{"compound": "hexagonal Rh3W", "space_group": "P63/mmc", "method": "r2SCAN", "unscreened plasma frequency ωp from the r²SCAN functional [eV]": 4.53, "r2SCAN resistivity of a square wire of width 8 nm at 300 K [μΩ-cm]": 25.1, "phonon-limited resistivity at 77 K from the Ziman formula (r2SCAN) [μΩ-cm]": 2.75, "r2SCAN phonon-limited TCR at 300 K [% per K]": 0.372, "Drude relaxation time at 300 K (r2SCAN) [fs]": 11.1, "ratio of the largest to the smallest principal resistivity": 1.21}
{"compound": "cubic H3NiYb", "space_group": "Pm-3m", "method": "r2SCAN", "mass per unit volume [g/cc]": 9.22, "energy relative to competing phases [meV atom⁻¹]": 15, "cohesive energy Ec [eV per atom]": 3.28, "electronic density of states at the Fermi level N(EF) [per eV per atom]": 0.41}